* ReMo2WB8 [Pm]: LDA (remark: doubtful: it includes the strain energy of another functional's geometry) MoWB₄–ReMoB₄ mixing energy (R3m endmembers as reference) -6.265 meV atom⁻¹